Sr$_2$NiRhCu$_6$ in R$\bar{3}$
functional: DFT-r2SCAN
bulk elastic modulus: 87 GPa

CsKGa$_2$H$_8$ in R$\bar{3}$
functional: DFT-HSE06
theoretical bandgap: 5.98 eV

Co$_2$O(PO$_4$) in C2/c
functional: r2SCAN+U
Pugh ratio (K/G): 1.97
longitudinal wave speed c$_L$: 7.70 km/s
transverse elastic wave velocity v$_t$: 4.24 km/s
mean sound velocity v$_m$: 4.72 km/s
Debye temperature (Θ$_D$): 635 K
minimum lattice contribution to the thermal conductivity: 1.8 W/mK

SrPbF4 in P4/mmm
functional: DFT-r2SCAN
F-site V$_{zz}$: -1.16 ×10²¹ V/m²
asymmetry parameter η of the F EFG tensor: 0.95

C$_{20}$O$_2$I$_2$F$_8$ in P2$_1$/c
functional: r2SCAN+rVV10
O-site V$_{zz}$: -17.9 ×10²¹ V/m²
asymmetry parameter η of the O EFG tensor: 0.34
unsigned quadrupole coupling constant (QCC) of O: 11.1 MHz
highest-frequency O NQR line: 3.26 MHz
I-site V$_{zz}$: 122 ×10²¹ V/m²
asymmetry parameter η of the I EFG tensor: 0.26

Na8AuHg2 in C2/m
functional: DFT-r2SCAN
bare intraband plasma frequency ħω_p: 4.20 eV
minimum unscreened plasma energy over polarizations: 3.98 eV
lowest plasmon energy: 7.09 eV
−ε$_1$/ε$_2$ at 633 nm: 1.7
solar absorptivity of the opaque material: 26 %
daylight transmittance of a 10 nm film: 50 %

SbO(PO$_4$) in C2/c
functional: DFT-r2SCAN
Sb-site V$_{zz}$: -19.4 ×10²¹ V/m²
asymmetry parameter η of the Sb EFG tensor: 0.43
unsigned quadrupole coupling constant (QCC) of Sb: 254 MHz
highest-frequency Sb NQR line: 73.8 MHz
P-site V$_{zz}$: 1.08 ×10²¹ V/m²
asymmetry parameter η of the P EFG tensor: 0.06

AgZr4Se8 in R-3m
functional: r2SCAN+rVV10
stiffness coefficient c$_{11}$: 116 GPa
stiffness coefficient c$_{12}$: 32.4 GPa
stiffness coefficient c$_{13}$: 20.9 GPa
stiffness coefficient c$_{33}$: 43.5 GPa
stiffness coefficient c$_{44}$: 7.4 GPa
stiffness coefficient c$_{14}$: -3.3 GPa